First-principles data

Q: What does LAK on r2SCAN geometries give for an O atom (neighbours Ga at 1.87 Å (which has 4 O), Zn at 1.91 Å (3 O), In at 2.18 Å (5 O), In at 2.48 Å (6 O); 2.47 Å from the defect) at an O vacancy (charge +2; the missing O was bonded to 2 In, 1 Ga and 1 Zn; nearest metals In at 2.3 Å, In at 2.3 Å, Ga at 2.3 Å, Zn at 2.4 Å and Ga at 3.6 Å) in non-crystalline In–Ga–Zn oxide with [In]:[Ga]:[Zn] = 3:2:1 (remark: such values missed their lab check; a learned potential made the glass; includes a lasting rearrangement of the glass)?
A: The quadrupole coupling C_Q of ¹⁷O is -1.94 MHz and the field-gradient asymmetry η is 0.19.

Task: estimate the r²SCAN result for an O atom (bonded to 2 In and 2 Ga; 3.52 Å from the defect) at an O vacancy holding two H (charge +2; as one H on metal and a hydroxyl; the missing O was bonded to 3 Ga; nearest metals Ga at 2.0 Å, Ga at 2.1 Å, Ga at 2.3 Å, Ga at 2.8 Å and Ga at 3.1 Å) in amorphous indium-gallium oxide (1:2 In:Ga) (remark: such values missed their lab check; a learned potential made the glass).
Answer: quadrupole coupling C_Q of ¹⁷O 4.45 MHz and field-gradient asymmetry η 0.72

Q: What does r²SCAN give for an O atom (bonded to 4 Ga; to 3 Ga without the defect; 2.60 Å from the defect) at an O vacancy holding two H (charge +2; as one H on metal and a hydroxyl; the missing O was bonded to 3 Ga; nearest metals Ga at 1.8 Å, Ga at 1.8 Å, Ga at 2.3 Å, Ga at 2.9 Å and Ga at 3.3 Å) in amorphous form of Ga₂O₃ (remark: such values missed their lab check; a learned potential made the glass)?
A: The quadrupole coupling C_Q of ¹⁷O is -3.74 MHz and the field-gradient asymmetry η is 0.39.

Q: What does LAK on r2SCAN geometries give for an O atom (bonded to 1 In and 2 Ga at 1.87 to 2.06 Å) in amorphous indium-gallium oxide (1:1 In:Ga) (defect-free, quenched sample 6) (remark: such values missed their lab check; a learned potential made the glass)?
A: The quadrupole coupling C_Q of ¹⁷O is 3.59 MHz.

Q: What does HSE06 on r2SCAN geometries give for an O atom (bonded to 2 Ga; to 3 Ga without the defect; 2.62 Å from the defect) at an O vacancy holding two H (charge +2; as one H on metal and a hydroxyl; the missing O was bonded to 2 Ga and 1 Zn; nearest metals Ga at 1.8 Å, Ga at 1.9 Å, Zn at 2.6 Å, Ga at 2.9 Å and Ga at 3.7 Å) in non-crystalline In–Ga–Zn oxide with [In]:[Ga]:[Zn] = 1:4:1 (remark: such values missed their lab check; a learned potential made the glass)?
A: The quadrupole coupling C_Q of ¹⁷O is 5.65 MHz.

Task: estimate the HSE06 on r2SCAN geometries result for an O atom (bonded to 2 Ga and 1 Zn; 2.97 Å from the defect) at interstitial H (charge -1; as H on metal; nearest metals Ga at 1.6 Å, Ga at 2.1 Å, Ga at 2.5 Å, Ga at 3.0 Å and Ga at 3.7 Å) in amorphous Ga-Zn oxide (Ga:Zn = 5:1) (remark: such values missed their lab check; a learned potential made the glass; usually not the lowest form at this charge; includes a lasting rearrangement of the glass).
Answer: quadrupole coupling C_Q of ¹⁷O 5.16 MHz

Task: estimate the r²SCAN result for an O atom (bonded to 3 In; 2.96 Å from the defect) at an O vacancy holding one H (charge +1; as H on metal; the missing O was bonded to 2 In and 2 Zn; nearest metals Zn at 1.7 Å, Zn at 1.8 Å, In at 2.5 Å, In at 2.7 Å and Zn at 3.6 Å) in non-crystalline In–Ga–Zn oxide with [In]:[Ga]:[Zn] = 3:1:1 (remark: such values missed their lab check; a learned potential made the glass).
Answer: quadrupole coupling C_Q of ¹⁷O 5.24 MHz and field-gradient asymmetry η 0.69

Q: What does r2SCAN with semicore states give for an O atom (bonded to 2 Ga and 1 Zn at 1.83 to 2.14 Å) in non-crystalline In–Ga–Zn oxide with [In]:[Ga]:[Zn] = 2:1:3 (defect-free, quenched sample 3) (remark: such values missed their lab check; a learned potential made the glass)?
A: The quadrupole coupling C_Q of ¹⁷O is 3.32 MHz.